First-principles data

formula & space group & theory & mean atomic volume [Å³ per atom] \\
\hline
tetragonal Pd$_{5}$Al & P4/mmm & PET-OMAD-S (machine-learned potential) & 14.3 \\